First-principles data

Task: estimate the GGA-PBEsol result for CuSnY2 in P4/mmm.
Answer: bulk elastic modulus 72 GPa

Task: estimate the PET-OMAD-S+D3(BJ) (machine-learned potential) result for Ag2GeHgSe3Te in Cm (at 1 GPa) (remark: without LO-TO splitting).
Answer: highest optical phonon frequency at Γ 289 1/cm

Q: What does r²SCAN give for Br2Cl2Li2Mg in Cmmm?
A: The mean separation ⟨d⟩ between chlorine and its 4 closest neighbors is 2.609 Å.

Task: estimate the GGA-PBEsol result for NaAlSnO4 in I-4.
Answer: average volume per atom 15.6 Å3/atom

Task: estimate the M06-SX result for Hg2Mg2S3Se in Pm (remark: doubtful: it includes the strain energy of another functional's geometry).
Answer: ΔH_mix relative to MgHgSe2 (Pmn21) and MgHgS2 (Pmn21) 14.88 meV atom⁻¹

Task: estimate the GGA-PBEsol result for Cu2GeHgS2Te2 in C2 (+1% biaxial strain in the (010) plane).
Answer: lowest zone-center optical phonon frequency (negative if imaginary) 40.55 1/cm

Q: What does DFT-LDA give for HfPtNiGa in F-43m?
A: The density of states N(E) averaged over approximately E_F ± 0.2 eV is 0.627 states/eV per atom and the ⟨v_F⟩ is 4.349 10⁵ m/s.

Task: estimate the SOGGA result for yttrium niobate (YNbO4) in I41/amd.
Answer: mean high-frequency relative permittivity 4.078, zero-frequency electronic refractive index (directional average) 2.019 and signed birefringence (n_ε − n_ω) 0.162

Q: What does PET-OMAD-S (machine-learned potential) give for In3GaPAs3 in R3m?
A: The G_VRH is 27.37 GPa, the Young's modulus (Voigt–Reuss–Hill average) is 71.01 GPa, the elastic stiffness coefficient c11 is 98.78 GPa, the elastic stiffness coefficient c12 is 38.92 GPa, the elastic stiffness coefficient c13 is 34.48 GPa and the elastic stiffness coefficient c33 is 112.5 GPa.

Q: What does PBEsol+D3 give for BaClO in C2/m (remark: doubtful)?
A: The conduction-band effective mass is 1.23 m₀.

Task: estimate the AM05 result for K2NiF4-type F4MgRb2 (+2% uniaxial strain along [100]).
Answer: theoretical min. direct gap 6.537 eV

Q: What does GFN1-xTB (tight binding) give for zirconium trisulfide (ZrS3) in P21/m (remark: doubtful: it relaxed to a cell whose proportions differ from the given one's by over 8%)?
A: The average volume per atom is 18.9 Å3/atom.

Q: What does AM05 give for MgGa2HfO6 in R3 (remark: doubtful)?
A: The orientationally averaged effective hole mass (harmonic average) is 2.271 m₀.

Task: estimate the PET-OMat-S (machine-learned potential) result for AgPdZn3 in C2/c.
Answer: average volume per atom 15.3 Å3/atom

Q: What does r²SCAN give for Br6Li2NaP in R-3?
A: The static k value is 19.5.

Task: estimate the r²SCAN result for AgSn in P21/m.
Answer: lowest zone-center optical phonon frequency (negative if imaginary) 41.68 1/cm

Task: estimate the HSE result for Pd7Sb in Fm-3m.
Answer: theoretical E_gap 0.00 eV

Task: estimate the r²SCAN result for LaRu in Pm-3m.
Answer: density ρ 8.915 g/cc, mean NN distance 3.074 Å, a-axis length 3.549 Å and mean distance d_avg of the 8 nearest atoms from the La site 3.074 Å

Task: estimate the r²SCAN result for Ag2AsCuS4 in I-4.
Answer: conduction-band effective mass 0.13 m₀

Task: estimate the MACE-MPA-0 (machine-learned potential) result for Cd7Se2Te5 in C2/m.
Answer: average volume per atom 27.6 Å3/atom

Task: estimate the rev-vdW-DF2 result for Heusler GaIr2Mn (remark: without LO-TO splitting).
Answer: highest optical phonon frequency at Γ 242 1/cm

Q: What does GGA-PBEsol give for Ga3In2N5 in I-4m2?
A: The ΔE_f is -0.30 eV/atom.

Task: estimate the optB86b-vdW result for NbW in P21/m (on the lattice of TaNb).
Answer: theoretical E_gap 0.00 eV

Task: estimate the HSE result for KLi2PS4 in I-42m.
Answer: average volume per atom 21.6 Å3/atom